Calculations on Na$_6$MgO$_4$ (P6$_3$mc) with DFT (PBE) yield an atomic volume of 13.7 Å³ per atom.